Computed values

According to DFT (r2SCAN), an O atom (bonded to 1 In, 1 Ga and 2 Zn; 2.78 Å from the defect) at an O vacancy (charge +2; the missing O was bonded to 2 Ga and 1 Zn; nearest metals Ga at 1.9 Å, Ga at 2.0 Å, Zn at 2.7 Å, Zn at 2.8 Å and Zn at 3.2 Å) in amorphous InGaZnO4 (cooled at 3 K/ps) (remark: not checked against measurements; a learned potential made the glass; without the cell's charged background, about 0.2 eV higher per unit of positive charge; with the core hole its sign may differ) has an initial-state O 1s binding-energy shift (relative to its element's mean in the defect-free film) of 0.33 eV and an initial-state O 1s binding-energy shift (relative to the same atom without the defect) of 0.13 eV.